First-principles data

BaPt2P2 (I4/mmm), P(i)^{0} center, 25-atom cell / r²SCAN-L / density of states N(E) averaged over approximately EF ± 0.4 eV 0.365 states/eV per atom
Ti4O5 (I4/m), Ta substituting for Ti, 6.25% Ta / DFT (r2SCAN) / density of states N(E) averaged over approximately EF ± 0.4 eV 0.432 states/eV per atom